Calculated properties

Formula  Space group  Case  Method  Remark  Result
gaseous W(O)H⁺  -  triplet, cation of: hydridooxotungsten  B2GP-PLYP-D3(BJ)//ωB97X-D3(BJ)  the singlet is spin-contaminated, so the true gap is probably about twice this  electronic energy of the singlet state with respect to the triplet state 0.33 eV
amorphous 2:1:1 indium-gallium-zinc oxide  -  In atom (bonded to 5 O; 2.54 Å from the defect) at interstitial H (charge +1; as a hydroxyl; nearest metals Zn at 2.5 Å, In at 2.5 Å, In at 2.6 Å, Ga at 2.7 Å and In at 3.1 Å)  HSE06 on r2SCAN geometries  such values missed their lab check, which had only other elements; a learned potential made the glass  quadrupole coupling constant C_Q of ¹¹⁵In -216 MHz
reaction Ti(N(CH3)2)2* + H* → Ti(N(CH3)2)* + HN(CH3)2* on Al-terminated Al3Ti(110)  -  -  rev-vdW-DF2  this method puts whole depositions too far uphill; the program warned about an electronic state  ΔE of reaction with adsorbates at infinite separation 0.74 eV
the reaction CH3N(CH3)CH2CHN(CH2)CH3* → CH3N(CH3)CH2CHN(CH)CH3* + H* on Al/Co-terminated CoAl(110)  -  -  harmonic transition-state theory on optB88-vdW//rev-vdW-DF2  the same calculation in rev-vdW-DF2 missed its lab check on barriers  log10(kf/s⁻¹) at 200 °C 8.2; log10(kf/s⁻¹) at 300 °C 9.1; log10(kf/s⁻¹) at 400 °C 9.8; log₁₀(k_−1/s⁻¹), reverse step, per site with θ = 1 for each reacting adsorbate, T = 300 °C 4.3
a-HfOF₂  -  ligand transfer F* + SiCl4 → Cl* + SiFCl3, which hands Cl to a top Hf atom (originally bonded to 6 F), 1.39 nm² supercell  r2SCAN+rVV10  one site of one small amorphous model  new Cl–Hf bond length in the product 2.45 Å
reaction H2* → 2 H* on Ru(0001) precovered with 1.3 dmpd per nm²  -  1.59 nm² cell, dmpd: 2,4-dimethylpentadienyl  r2SCAN+rVV10//rev-vdW-DF2  not checked against measurements  ΔE of reaction with adsorbates at infinite separation -0.65 eV
BF3 adsorbed on β-Si3N4(0001) with 6.0 F and 6.0 NH per nm²  -  coverage 0.67 per nm², intact  r2SCAN+rVV10  not checked against measurements  adsorption energy, negative when adsorption is favourable -0.39 eV
clean α-MoO₃(010) surface  -  ligand transfer O* + BBr3 → O-BBr2* + Br*, which hands Br to a top Mo atom (originally bonded to 6 O), 1.29 nm² supercell  r2SCAN+rVV10  not checked against measurements; the slab may be too thin  reaction energy from the separated reactants to the product -0.11 eV
regular Ga-O bond near the a-HfO₂/a-InGaZn₄O₇ interface  -  2.1 Å into the amorphous InGaZn4O7 from interface 1, total charge 0, reaction: Ga-O + H2 → Ga-H + H-O  RPBE + transition-state theory with a kT/h prefactor  one path at one site in one model; not checked against measurements  log10 of the forward rate constant (s⁻¹) from the ZPE-corrected barrier at 125 °C 10.9; log10 of the forward rate constant (s⁻¹) from the ZPE-corrected barrier at 400 °C 12.0
bare Mo(110) slab  -  C atom (bonded to 3 H and N; one of 2 alike) of intact adsorbed HNMe2, adsorbate coverage of 0.89 per nm²  PBEsol ΔSCF on r2SCAN+rVV10 geometries  its lab check passed, but had no case like this  C 1s BE (vs. EF, one-point calibration to experiment) 285.74 eV
removal of one chlorine atom from an isolated SnCl₂I₂ molecule to leave SnClI₂  -  -  PBE0-D3(BJ)//ωB97X-D3(BJ)  not checked against measurements  bond dissociation energy at 0 K 3.36 eV
α-gallium nitride  -  substitutional Pt on the Ga site (Pt_Ga)  r2SCAN with HSE06 band edges  spin-orbit coupling matters here, and is left out; less sure for a partly filled d or f shell; a charge may not be stable; an unsure finite-size correction; the host's gap may be too narrow  (+3/+2) level relative to the valence band maximum 0.12 eV; (+3/+2) level's depth below the conduction band minimum 3.09 eV
H_i close to the Si(001)–Si₃N₄ boundary  -  d = 0.5 Å into Si from interface 1, N-bonded (1) for q = +1, Si-bonded (1) for q = -1  r2SCAN meta-GGA  one site in one model; the H stays a proton, with its electrons on the stack's own atoms; its depth differs with its charge; the same calculation in HSE06 missed its lab check  effective Hubbard correlation energy U of the defect at charge 0 -0.52 eV
gaseous Hf(NH2)4  -  name: tetraamidohafnium  binary-encounter-Bethe (BEB) theory on Hartree-Fock orbitals with an ωB97M-V threshold  not checked against measurements; Hartree-Fock's electronic state may differ from DFT's  Maxwellian electron-impact ionization rate coefficient at Te = 2 eV 5.7e-16 m³/s; Maxwellian electron-impact ionization rate coefficient at Te = 3 eV 4e-15 m³/s; Maxwellian electron-impact ionization rate coefficient at Te = 5 eV 2.3e-14 m³/s; Maxwellian electron-impact ionization rate coefficient at Te = 10 eV 1.1e-13 m³/s
vanadium disilicide  P6₂22  vanadium on the Si site  r2SCAN meta-GGA  -  relaxation volume in a 243-site supercell 2.7 Å³; distance from the point-defect atom to the closest vanadium atom 2.50 Å; off-center displacement of the V defect atom 0.16 Å; net atomic charge of the V defect atom from Bader analysis 0.69 e
perovskite SrTiO3 with 1 Zr for Ti in 4 formula units  -  (001) film at -2% biaxial strain, space group P4  HSE06 on r2SCAN+rVV10 geometries  not checked against measurements; for one orientation of the dopants  calculated band gap 3.66 eV